DFT results

Q: What does HSE12 give for MgCd3O4 [P-43m] (-0.75% uniaxial strain along [110])?
A: The lowest q = 0 optical phonon frequency ν_opt (minus sign if imaginary) is 87.84 cm^-1.

Q: What does r2SCAN give for Sc2SbBi [P63/mmc] (+0.5% biaxial strain in the (0001) plane)?
A: The lowest q = 0 optical phonon frequency ν_opt (minus sign if imaginary) is 57.35 cm^-1.